{"compound": "Ca3Co4Ge4", "space_group": "I-43m, no. 217", "system": "double counting: fixed, bands: r2scan, kelvin: 600, wavelength: 5000", "method": "r2SCAN+DMFT at 600 K with a fixed double counting, paramagnetic, from the conductivity under 0.5 eV", "plasma energy from the DMFT conductivity integrated up to 0.5 eV [eV]": 3.32}
{"compound": "(103) ErScZr2Ru4 surface", "space_group": "P4/mmm, no. 123", "method": "r2SCAN", "electron work function [eV]": 3.85}
{"compound": "Li13I17", "space_group": "C2", "method": "r2SCAN+D4", "static dielectric constant": 17.9}
{"compound": "PbGeF6", "space_group": "R-3", "method": "r2SCAN", "calculated smallest direct band-gap energy Eg,dir [eV]": 6.50}
{"compound": "Cu2SiSe3", "space_group": "Cc, no. 9", "method": "r2SCAN", "total magnetic moment per atom [Bohr magnetons per atom]": 0.00}
{"compound": "zinc-blende BePo", "space_group": "F-43m", "system": "temperature: 300", "method": "Boltzmann equation in r2SCAN", "κl,avg (300 K, phonon BTE, r2SCAN) [W/m-K]": 49.21, "lowest directional κL at 300 K (r2SCAN, phonon BTE) [W/m-K]": 49.21, "lattice thermal conductivity anisotropy ratio κ_max/κ_min at 300 K (BTE, r2SCAN)": 1.00, "mean phonon Γ/ω at 300 K (r2SCAN BTE) [%]": 0.61, "relative coherence contribution to the lattice thermal conductivity at 300 K (BTE, r2SCAN) [%]": 0.26}
{"compound": "ordered Ta0.5Nb0.5MnCo2", "space_group": "P4/mmm, no. 123", "method": "phonons alone in PBEsol, with the spins held in order, at 300 K", "intrinsic (phonon-limited) resistivity ρ at 300 K [μΩ-cm]": 15.88, "phonon-limited electron MFP at 300 K [nm]": 14.6}
{"compound": "BiSb3Te6", "space_group": "R-3m, no. 166", "system": "temperature: 600, bands: hse06", "method": "Boltzmann transport at a constant relaxation time (r2SCAN's bands fitted to HSE06's, with spin-orbit coupling)", "S (undoped, T = 600 K) [μV K⁻¹]": 102}
{"compound": "ZnBeSi2N4", "space_group": "I-4, no. 82", "method": "DD-r2SCANH with spin-orbit coupling", "minimum direct energy gap less the fundamental gap with the dielectric-dependent hybrid DD-r²SCANH [eV]": 0.17}
{"compound": "Lu3Mn5O14", "space_group": "R-3m", "method": "r2SCAN+U", "shear modulus of elasticity [GPa]": 118, "Young's modulus [GPa]": 298}
{"compound": "KCu2ScB2S6", "space_group": "P-3, no. 147", "system": "gap: HSE06, wavelength: 589, thickness: 500", "method": "r2SCAN with independent particles and HSE06's gap, at long wavelengths", "zero-frequency IPA refractive index n(0)": 2.25, "Δn(ω→0) in the IPA": 0.397}
{"compound": "fergusonite LaNbO4", "space_group": "C2/c, no. 15", "system": "temperature: 600", "method": "r2SCAN", "c-axis phonon thermal conductivity κph at T = 600 K (Boltzmann transport equation, r²SCAN meta-GGA) [W/m-K]": 1.88}
{"compound": "Ca2PbGeTe4", "space_group": "Cmmm, no. 65", "method": "r2SCAN+rVV10", "total magnetic moment per atom [Bohr magnetons per atom]": 0.00}
{"compound": "ErNi6Si4", "space_group": "P-6m2", "system": "(20-21) surface, no spin", "method": "r2SCAN", "specific surface energy [J/m^2]": 1.74}
{"compound": "Ba4InO", "space_group": "Cmcm, no. 63", "method": "optB86b-vdW", "total magnetic moment per atom [Bohr magnetons per atom]": 0.17}
{"compound": "Mg2Hg2Te3I2", "space_group": "P-4m2, no. 115", "method": "HSE06", "calculated E_gap [eV]": 0.92}